DFT results

r2SCAN meta-GGA run on amorphous GaZnO_x (Ga/Zn = 1/1), O atom (bonded to 2 Ga and 1 Zn; 2.45 Å from the defect) at an O vacancy holding one H (charge +1; as H on metal; the missing O was bonded to 2 Ga and 1 Zn; nearest metals Ga at 1.8 Å, Ga at 1.9 Å, Zn at 2.6 Å, Zn at 2.9 Å and Ga at 3.3 Å) (remark: not checked against measurements; a learned potential made the glass; without the cell's charged background, about 0.2 eV higher per unit of positive charge; with the core hole its sign may differ) finished: initial-state O 1s core-level binding energy shift relative to the O average in the defect-free film = 0.35 eV, ΔEB(O 1s, initial state) with respect to the same site in the defect-free cell = 0.18 eV